Simulation summary

| Formula | Space group | System | Method | Remark | Result |
|---|---|---|---|---|---|
| AlAu2GaO4 | P-3m1 | - | DFT (PBEsol) | doubtful: the gap is so narrow that the bands may be crossed or inverted | calculated VBM–CBM gap 0.10 eV |
| CNTiZr | P4/mmm | +3% uniaxial strain along [100] | revTPSS | - | N(E) within ~0.2 eV of EF 0.329 states/eV per atom; Fermi velocity averaged over the Fermi surface 6.198 10⁵ m/s; E_strain 11.56 meV per atom; tension-positive uniaxial stress 11.35 GPa |
| SrCaAl4Si4 | P2/m | -2% biaxial strain in the (001) plane | DFT (PBE) | - | average volume per atom 21.4 Å3/atom |
| Pt2S6Sn | P-31m | - | SevenNet-l3i5+D3(BJ) (machine-learned potential) | - | lowest optical phonon frequency at Γ (imaginary shown as negative) 68.13 1/cm |
| LuO3Y | P3m1 | - | mBJ | - | mh* (harmonic average over directions) 1.070 mₑ |
| InAl2N3 | Cm | +1.2% biaxial strain in the (010) plane | MACE-MPA-0 (machine-learned potential) | - | average volume per atom 12.4 Å3/atom |
| In6S2Se3Te4 | Cm | on the lattice of Sb6S2Se3Te4 | PBE+D3 | - | calculated lowest direct band-gap energy E_dir 0.279 eV |
| CrMgO4Zn | P4322 | - | PBE+U | - | largest atomic spin magnetic moment 2.150 μ_B |
| Al2As3In | P3m1 | on the lattice of InAl2Sb3 | DFT (PBEsol) | - | K0 18 GPa |
| δ-AlH3O3 | - | -1% biaxial strain in the (001) plane | DFT (PBE) | - | largest H–ligand distance in the first coordination shell 1.004 Å; strain component in the direction normal to (001) 0.186 % |
| HfZr3 | P63/mmc | -1.6% biaxial strain in the (0001) plane | PET-OMAD-S (machine-learned potential) | - | E_strain 5.226 meV per atom; avg. in-plane stress (+ = tension) -2.321 GPa |
| O6SbSr2V | P4/mmm | - | PET-OMat-S (machine-learned potential) | - | GH 66.11 GPa; E_Hill 172.0 GPa; elastic tensor component C11 248.7 GPa; elastic tensor component C12 97.42 GPa; elastic tensor component C13 75.29 GPa; elastic tensor component C33 304.6 GPa |